Simulation summary

| Compound | Symmetry | Case | Theory | Remark | Binding energy E_b (energy released on pairing) for Al(Hf)⁻¹ + Ba(Hf)⁰ ⇌ (Al(Hf)-Ba(Hf))⁻¹ [eV] |
|---|---|---|---|---|---|
| monoclinic HfO2 | P21/c | Al on Hf's site next to Ba on Hf's site | HSE06 hybrid DFT | the host may rearrange around Al_Hf–Ba_Hf(-1); the host may rearrange around Ba_Hf(0) | 2.05 |